Calculated properties

Pd7Rh [Fm-3m] by MACE-MPA-0 (machine-learned potential) => formation energy 0.03 eV/atom